DFT results

compound, symmetry, theory, μ_0M_s [T], spin polarisation at the Fermi level [%]
orthorhombic Ce2HfLiS5, Cmc2_1, DFT-r2SCAN, 0.14, 83
orthorhombic Mn3Sc2Si5, Ibam, DFT-r2SCAN, 0.052, 1